Computed values

orthorhombic La₂Sr₂O₅ (Cmce) by DFT (r2SCAN) => κ_lat along the highest-conductivity axis (T = 300 K, r²SCAN) 2.30 W/m-K
defect chalcopyrite cadmium gallium telluride by DFT (r2SCAN) => κ_lat along the highest-conductivity axis (T = 300 K, r²SCAN) 4.01 W/m-K
ZrPdSn (F-43m) by DFT (r2SCAN) => κ_lat along the highest-conductivity axis (T = 300 K, r²SCAN) 15.15 W/m-K
SNAS (NbAl₃Sr₃Si₂O₁₄), temperature: 300 by DFT (r2SCAN) => κ_lat along the highest-conductivity axis (T = 300 K, r²SCAN) 3.45 W/m-K, directionally averaged lattice thermal conductivity κl at 300 K for a monoisotopic composition (Peierls–Boltzmann equation, r2SCAN) 2.68 W/m-K, 4ph scattering rate Γ_4ph normalised by the total rate for heat-carrying modes at 300 K (BTE with r2SCAN force constants) 14.0 %, Λ at κ_cum/κL = 0.5 (r2SCAN phonon BTE, 300 K) 14.5 nm, lattice contribution to the thermal conductivity along a at 300 K (Boltzmann transport, r2SCAN functional) 2.28 W/m-K, lattice thermal cond. κ_latt ∥ b (T = 300 K, r2SCAN, Boltzmann eq.) 2.28 W/m-K